DFT results

compound  system  functional  remark  result
GeO2 glass  one He atom, at one cell's bottleneck, in a ring of 8 Ge and 8 O atoms, centred 1.98 Å from the nearest atom of the undisturbed glass, closest contact He to O 2.28 Å  r2SCAN on r2SCAN+rVV10 geometries  not checked against measurements; a learned potential made the glass  ETS − E_gas for permeation (TS: highest point of the easiest path through the glass, gas: free-gas reference state) 0.47 eV; diffusion activation energy ED (maximum along the most favourable pathway through the glass, measured from the most stable site) 0.48 eV
carbon-doped oxide (SiCOH) with one CH3 per Si (amorphous Si22C22O33H66 model)  one Kr atom, at one cell's bottleneck, centred 1.63 Å from the nearest atom of the undisturbed glass, closest contact Kr to H 2.71 Å  rev-vdW-DF2 on r2SCAN+rVV10 geometries  not checked against measurements; the glass is a bond-switching model  ETS − E_gas for permeation (TS: highest point of the easiest path through the glass, gas: free-gas reference state) 0.26 eV; diffusion activation energy ED (maximum along the most favourable pathway through the glass, measured from the most stable site) 0.44 eV
carbon-doped oxide (SiCOH) with one CH3 for every three Si (amorphous Si30C10O55H30 model)  one HCl molecule, at one cell's bottleneck, centred 1.07 Å from the nearest atom of the undisturbed glass, closest contact H to O 1.76 Å  r2SCAN+rVV10  not checked against measurements; the glass is a bond-switching model; one of the path's saddles is unconfirmed, so the barrier may be too low; the top is approximate, as no saddle converged  ETS − E_gas for permeation (TS: highest point of the easiest path through the glass, gas: free-gas reference state) 0.25 eV; diffusion activation energy ED (maximum along the most favourable pathway through the glass, measured from the most stable site) 0.69 eV; change in the permeation barrier due to zero-point motion 0.06 eV
amorphous SiBCN with 8% H (modelled as Si28B24N54C8H10)  one Xe atom, at one cell's bottleneck, in a ring of 8 Si, 3 B and 11 N atoms, centred 1.71 Å from the nearest atom of the undisturbed glass, closest contact Xe to H 2.51 Å  rev-vdW-DF2 on r2SCAN+rVV10 geometries  not checked against measurements; the glass is a bond-switching model  ETS − E_gas for permeation (TS: highest point of the easiest path through the glass, gas: free-gas reference state) 3.34 eV
MgSiO3 glass  one triplet O2 molecule, at one cell's bottleneck, in a ring of 2 Mg, 4 Si and 6 O atoms, centred 1.97 Å from the nearest atom of the undisturbed glass, closest contact O to O 2.25 Å  PBE0-D3(BJ) on r2SCAN+rVV10 geometries  not checked against measurements; a learned potential made the glass; bonds of the glass change; the search can miss sites where the gas takes an electron or reacts; a lower path may be missing  ETS − E_gas for permeation (TS: highest point of the easiest path through the glass, gas: free-gas reference state) 2.91 eV; diffusion activation energy ED (maximum along the most favourable pathway through the glass, measured from the most stable site) 2.43 eV
Ta2O5 glass  one Ne atom, at one cell's bottleneck, in a ring of 5 Ta and 5 O atoms, centred 1.72 Å from the nearest atom of the undisturbed glass, closest contact Ne to O 2.23 Å  rev-vdW-DF2 on r2SCAN+rVV10 geometries  not checked against measurements; a learned potential made the glass; the top is approximate, as no saddle converged  ETS − E_gas for permeation (TS: highest point of the easiest path through the glass, gas: free-gas reference state) 1.58 eV; diffusion activation energy ED (maximum along the most favourable pathway through the glass, measured from the most stable site) 1.58 eV
Y2Si2O7 glass  one He atom, at one cell's bottleneck, in a ring of 2 Y, 2 Si and 4 O atoms, centred 1.67 Å from the nearest atom of the undisturbed glass, closest contact He to O 2.11 Å  rev-vdW-DF2 on r2SCAN+rVV10 geometries  not checked against measurements; a learned potential made the glass  ETS − E_gas for permeation (TS: highest point of the easiest path through the glass, gas: free-gas reference state) 1.38 eV; diffusion activation energy ED (maximum along the most favourable pathway through the glass, measured from the most stable site) 1.34 eV
ZrSiO4 glass  one H2 molecule, at one cell's bottleneck, in a ring of 5 Zr, 4 Si and 9 O atoms, centred 2.04 Å from the nearest atom of the undisturbed glass, closest contact H to O 2.17 Å  r2SCAN+rVV10  not checked against measurements; a learned potential made the glass  ETS − E_gas for permeation (TS: highest point of the easiest path through the glass, gas: free-gas reference state) 0.67 eV; diffusion activation energy ED (maximum along the most favourable pathway through the glass, measured from the most stable site) 0.76 eV; change in the permeation barrier due to zero-point motion 0.15 eV
HfAl2O5 glass  one N2 molecule, at one cell's bottleneck, in a ring of 3 Al, 2 Hf and 5 O atoms, centred 1.62 Å from the nearest atom of the undisturbed glass, closest contact N to O 2.20 Å  PBE0-D3(BJ) on r2SCAN+rVV10 geometries  not checked against measurements; a learned potential made the glass; bonds of the glass change; for the intact gas, which may also react with the glass  ETS − E_gas for permeation (TS: highest point of the easiest path through the glass, gas: free-gas reference state) 4.60 eV; diffusion activation energy ED (maximum along the most favourable pathway through the glass, measured from the most stable site) 3.63 eV
boron-doped amorphous silica (4 B per 15 Si, Si30B8O72 supercell)  one triplet O2 molecule  r2SCAN on r2SCAN+rVV10 geometries  not checked against measurements; the glass is a bond-switching model; the search can miss sites where the gas takes an electron or reacts  median percolation barrier for permeation through 5 glass cells, each measured from the free gas 0.73 eV; median diffusion activation energy ED (5 cells, maximum along the most favourable pathway through the glass, measured from the most stable site) 0.84 eV
SiOₓ glass (x = 1.5, simulated as Si44O66)  one triplet O2 molecule, at one cell's bottleneck, in a ring of 7 Si and 5 O atoms, centred 2.14 Å from the nearest atom of the undisturbed glass, closest contact O to O 2.55 Å  r2SCAN+rVV10  not checked against measurements; the glass is a bond-switching model; the search can miss sites where the gas takes an electron or reacts  ETS − E_gas for permeation (TS: highest point of the easiest path through the glass, gas: free-gas reference state) 0.52 eV; diffusion activation energy ED (maximum along the most favourable pathway through the glass, measured from the most stable site) 0.83 eV; change in the permeation barrier due to zero-point motion 0.05 eV
Si4O5N2 glass  one H2 molecule, at one cell's bottleneck, in a ring of 7 Si, 4 N and 3 O atoms, centred 2.22 Å from the nearest atom of the undisturbed glass, closest contact H to O 2.25 Å  r2SCAN on r2SCAN+rVV10 geometries  not checked against measurements; a learned potential made the glass  ETS − E_gas for permeation (TS: highest point of the easiest path through the glass, gas: free-gas reference state) 0.34 eV; diffusion activation energy ED (maximum along the most favourable pathway through the glass, measured from the most stable site) 0.36 eV
a-SiCN:H with 21 at.% H (modeled as Si46N32C26H28)  one CH4 molecule, at one cell's bottleneck, in a ring of 10 Si, 6 C and 4 N atoms, centred 1.82 Å from the nearest atom of the undisturbed glass, closest contact H to H 1.73 Å  r2SCAN+rVV10  not checked against measurements; the glass is a bond-switching model; for the intact gas, which may also react with the glass  ETS − E_gas for permeation (TS: highest point of the easiest path through the glass, gas: free-gas reference state) 0.99 eV; change in the permeation barrier due to zero-point motion 0.12 eV
SiO2 glass  one HF molecule, at one cell's bottleneck, in a ring of 9 Si and 9 O atoms, centred 2.34 Å from the nearest atom of the undisturbed glass, closest contact H to O 1.68 Å  rev-vdW-DF2 on r2SCAN+rVV10 geometries  not checked against measurements; a learned potential made the glass  ETS − E_gas for permeation (TS: highest point of the easiest path through the glass, gas: free-gas reference state) 0.11 eV; diffusion activation energy ED (maximum along the most favourable pathway through the glass, measured from the most stable site) 0.50 eV
Ta3N5 glass  one H2 molecule  r2SCAN on r2SCAN+rVV10 geometries  not checked against measurements; a learned potential made the glass; for the intact gas, which may also react with the glass; may be too low, as a cell with no path isn't counted  median percolation barrier for permeation through 2 glass cells, each measured from the free gas 1.87 eV; median diffusion activation energy ED (2 cells, maximum along the most favourable pathway through the glass, measured from the most stable site) 1.74 eV
SiOₓ glass (x = 1.75, simulated as Si40O70)  one N2 molecule, at one cell's bottleneck, in a ring of 7 Si and 6 O atoms, centred 2.13 Å from the nearest atom of the undisturbed glass, closest contact N to O 2.56 Å  PBE0-D3(BJ) on r2SCAN+rVV10 geometries  not checked against measurements; the glass is a bond-switching model  ETS − E_gas for permeation (TS: highest point of the easiest path through the glass, gas: free-gas reference state) 1.19 eV; diffusion activation energy ED (maximum along the most favourable pathway through the glass, measured from the most stable site) 1.49 eV
GeS2 glass  one triplet O2 molecule, at one cell's bottleneck, centred 2.42 Å from the nearest atom of the undisturbed glass, closest contact O to S 2.94 Å  r2SCAN+rVV10  not checked against measurements; a learned potential made the glass; the search can miss sites where the gas takes an electron or reacts; the top is approximate, as no saddle converged  ETS − E_gas for permeation (TS: highest point of the easiest path through the glass, gas: free-gas reference state) 0.35 eV; diffusion activation energy ED (maximum along the most favourable pathway through the glass, measured from the most stable site) 0.61 eV; change in the permeation barrier due to zero-point motion 0.03 eV
amorphous SnO2  one N2 molecule  PBE0-D3(BJ) on r2SCAN+rVV10 geometries  not checked against measurements; a learned potential made the glass; for the intact gas, which may also react with the glass; in some cells a lower path may be missing, or what the saddle joins is unconfirmed, or the top is approximate, as no saddle converged  median percolation barrier for permeation through 5 glass cells, each measured from the free gas 4.85 eV; median diffusion activation energy ED (5 cells, maximum along the most favourable pathway through the glass, measured from the most stable site) 3.07 eV
Zr2Al2O7 glass  one H2 molecule  rev-vdW-DF2 on r2SCAN+rVV10 geometries  not checked against measurements; a learned potential made the glass; for the intact gas, which may also react with the glass; in some cells one of the path's saddles is unconfirmed, so the barrier may be too low, or a lower path may be missing, or the gas reacts beyond the saddle, or the gas only turns or shifts at the saddle  median percolation barrier for permeation through 5 glass cells, each measured from the free gas 2.33 eV; median diffusion activation energy ED (5 cells, maximum along the most favourable pathway through the glass, measured from the most stable site) 2.04 eV
MgAl2O4 glass  one N2 molecule, at one cell's bottleneck, in a ring of 3 Al, 2 Mg and 5 O atoms, centred 1.63 Å from the nearest atom of the undisturbed glass, closest contact N to O 2.28 Å  PBE0-D3(BJ) on r2SCAN+rVV10 geometries  not checked against measurements; a learned potential made the glass; bonds of the glass change; a lower path may be missing  ETS − E_gas for permeation (TS: highest point of the easiest path through the glass, gas: free-gas reference state) 4.82 eV
Y2O3 glass  one Ar atom, at one cell's bottleneck, centred 1.89 Å from the nearest atom of the undisturbed glass, closest contact Ar to O 2.43 Å  PBE0-D3(BJ) on r2SCAN+rVV10 geometries  not checked against measurements; a learned potential made the glass; bonds of the glass change; the gas only turns or shifts at the saddle; the barrier is only a lower bound for its path; a lower path may be missing  ETS − E_gas for permeation (TS: highest point of the easiest path through the glass, gas: free-gas reference state) 3.82 eV; diffusion activation energy ED (maximum along the most favourable pathway through the glass, measured from the most stable site) 2.86 eV
amorphous As2Se3  one CO2 molecule, at one cell's bottleneck, in a ring of 9 As and 8 Se atoms, centred 2.72 Å from the nearest atom of the undisturbed glass, closest contact O to As 2.80 Å  rev-vdW-DF2 on r2SCAN+rVV10 geometries  not checked against measurements; a learned potential made the glass; a lower path may be missing  ETS − E_gas for permeation (TS: highest point of the easiest path through the glass, gas: free-gas reference state) 0.73 eV; diffusion activation energy ED (maximum along the most favourable pathway through the glass, measured from the most stable site) 1.11 eV
Si-rich a-SiN:H with 13 at.% H (Si52N56H16 model)  one NH3 molecule, at one cell's bottleneck, centred 1.57 Å from the nearest atom of the undisturbed glass, closest contact H to H 1.31 Å  r2SCAN on r2SCAN+rVV10 geometries  not checked against measurements; the glass is a bond-switching model; bonds of the glass change; for the intact gas, which may also react with the glass; the gas only turns or shifts at the saddle; a lower path may be missing  ETS − E_gas for permeation (TS: highest point of the easiest path through the glass, gas: free-gas reference state) 3.47 eV; diffusion activation energy ED (maximum along the most favourable pathway through the glass, measured from the most stable site) 4.14 eV
GeSe2 glass  one HCl molecule, at one cell's bottleneck, centred 2.19 Å from the nearest atom of the undisturbed glass, closest contact H to Se 2.04 Å  PBE0-D3(BJ) on r2SCAN+rVV10 geometries  not checked against measurements; a learned potential made the glass  ETS − E_gas for permeation (TS: highest point of the easiest path through the glass, gas: free-gas reference state) 0.22 eV; diffusion activation energy ED (maximum along the most favourable pathway through the glass, measured from the most stable site) 0.71 eV